r²SCAN gives CaLu2Ru in P4/mmm, tetragonal (with the lattice vectors of CaY2Ru) a ρ(300 K) of 10.0 μΩ·cm.

GGA-PBEsol gives Y3Si2N3O4 in I-4m2 a minimum optical phonon frequency ω_min at the Γ point (imaginary modes negative) of 108.6 1/cm.